1. Mg2CdHgSeTe3 [#6]: PBEsol longitudinal sound velocity v_l (polycrystalline) 3.284 km/s, transverse elastic wave velocity in the polycrystal 1.538 km/s, θ_D^el 162.2 K
2. chalcopyrite magnesium silicon arsenide [#122], Nb dopant on a Mg site, 1 in 16: PBEsol+SOC (remark: doubtful: the moment doesn't fit the electron count, so bands are partly filled on this k-mesh) net magnetic moment of the simulation cell (spin only) 1.127 Bohr magnetons, maximum atom-resolved spin moment 0.697 Bohr magnetons, maximum absolute local orbital moment 0.056 Bohr magnetons
3. La4SbAs2Te [#10], neutral Sb vacancy, 32-atom cell, from the pure elements: r²SCAN formation enthalpy 3.68 eV
4. Pb3TeO4I2 [#38], (0 1 0)-oriented surface, 11.4 Å film: SevenNet-0 (machine-learned potential) surface energy 0.26 J/m²
5. Y3ScIn2N6 [#47]: HSE06 hole effective mass (harmonic mean over directions) 0.406 m₀
6. NpRh2Ge2 [#139], (1 0 0)-oriented surface, 4.0 Å film: PBEsol mean nearest-neighbour (NN) spacing 2.519 Å, geometric slab thickness excluding atomic radii 3.212 Å, shortest nearest-neighbor distance 2.463 Å
7. In5P2Sb3 [#71], (0 1 0)-oriented surface, 5.8 Å film: PBEsol (remark: doubtful) work function Φ 4.84 eV
8. SnF3 [#225], (0 0 1)-oriented surface, 4.3 Å film: PBEsol E_vac − E_CBM 4.62 eV
9. SrPb3Ti2O8 [#38]: PET-OMat-S (machine-learned potential) volume per atom 14.3 Å3/atom
10. Ga7N2P5 [#119]: MACE-MPA-0 (machine-learned potential) C44 52.24 GPa, isotropic Poisson ratio (VRH) 0.295, theoretical Vickers hardness (H_v, empirical model) 6.194 GPa
11. NbMoCN [#187], neutral Nb antisite on the Mo site, 32-atom cell, from the pure elements: r2SCAN+SOC (remark: doubtful: it includes the strain energy of another functional's geometry) formation enthalpy -0.91 eV
12. Au16Al7Ge [#69], close pair: r²SCAN mean density of states in a window of roughly ±0.4 eV centred on E_F 0.237 states/eV per atom
13. Sb2S2Te [#166]: PBEsol+D3 (remark: doubtful: it relaxed to a cell whose proportions differ from the given one's by over 8%) B_0 53 GPa
14. Cr3Mn4 [I4/mmm], (101) surface, 8.2 Å film: HSEsol mean density of states in a window of roughly ±0.2 eV centred on E_F 0.679 states/eV per atom
15. Ti2TaB6 [P-31m], neutral H interstitial, 27-atom cell: r²SCAN mean density of states in a window of roughly ±0.4 eV centred on E_F 0.220 states/eV per atom
16. Li2B2SeS3 [#5]: PBEsol+SOC (remark: doubtful: it includes the strain energy of another functional's geometry) E_mix (ref. LiBSe2 and LiBS2, both I-42d) 1.719 meV/atom
17. seligmannite CuPbAsS3, neutral As vacancy (site 2 of 2), 24-atom cell, from the pure elements: r2SCAN+rVV10 (remark: doubtful: it includes the strain energy of another functional's geometry) formation enthalpy 2.72 eV
18. Ba2Sr2Zn [I4/mmm], (101) surface, 12.1 Å film: r2SCAN+SOC work function Φ 2.39 eV
19. Zr3Ga5 [#63], Ti dopant on a Zr site (9-fold site), 1 in 12: vdW-DF2 substitutional energy 0.43 eV
20. RbCl [R3m], Ba substituting for Rb (site 1 of 2), 1 in 14: r2SCAN+D4 (remark: doubtful) substitutional energy 0.87 eV
21. MgScPt [#189], (10-10)-oriented surface, 6.1 Å film: r2SCAN+SOC mean density of states in a window of roughly ±0.2 eV centred on E_F 0.697 states/eV per atom
22. NbWCo4 [#164], neutral W antisite on the Nb site, 36-atom cell, from the pure elements: r2SCAN+rVV10 (remark: doubtful: it includes the strain energy of another functional's geometry) formation enthalpy 0.54 eV
23. ScIn4N5 [#8], neutral N vacancy (site 2 of 5), 30-atom cell: PBEsol (remark: doubtful: the moment doesn't fit the electron count, so bands are partly filled on this k-mesh) net magnetic moment of the simulation cell (spin only) 0.557 Bohr magnetons, maximum atom-resolved spin moment 0.036 Bohr magnetons
24. SrCa2YSe4 [#10]: r²SCAN mean density of states in a window of roughly ±0.4 eV centred on E_F 0.271 states/eV per atom
25. Cd4S3Se [#12]: r²SCAN lattice parameter a 12.93 Å, unit-cell edge length b 3.898 Å, lattice parameter c 6.756 Å, calculated density 6.191 g/cc, mean nearest-neighbour (NN) spacing 2.718 Å, β (conventional cell) 100.1 degrees
26. SnPtO4 [#12], atomically thin sheet, 3 layers: rVV10 hole effective mass (harmonic mean over directions) 2.185 m₀
27. lanthanum zirconate pyrochlore, Ti dopant on a La site, 1 in 8: PBEsol calculated occupied-unoccupied gap 0.204 eV
28. Pb2STe [#160]: PBEsol calculated E_g (direct) 1.167 eV
29. ZrTiMo2C4 [#12], (0 1 0)-oriented surface, 4.6 Å film: LDA mean density of states in a window of roughly ±0.2 eV centred on E_F 0.446 states/eV per atom
30. Ti3Fe4Ga [#123], (1 1 0)-oriented surface, 4.1 Å film: SOGGA (remark: doubtful) mean density of states in a window of roughly ±0.2 eV centred on E_F 1.163 states/eV per atom, spin polarization near E_F -48.44 %, maximum atom-resolved spin moment 1.607 Bohr magnetons
31. Hf2Au8Zn [#71]: PET-OMat-S (machine-learned potential) softest optical mode frequency at q = 0 (negative if unstable) -39.45 cm^-1
32. Ca2Zn4Ga3Si [#115], neutral Ca vacancy, 30-atom cell: r²SCAN (remark: doubtful) mean density of states in a window of roughly ±0.4 eV centred on E_F 0.323 states/eV per atom